First-principles data

CsRb2MnO4 (space group No. 121) was studied in ωB97X, where its largest on-site spin moment equals 1.742 Bohr magnetons. Within optB88-vdW+U+SOC, M'-type gadolinium orthotantalate is found to have a largest on-site spin moment of 6.795 Bohr magnetons and a maximum magnitude of the site-projected orbital moment of 0.009 Bohr magnetons.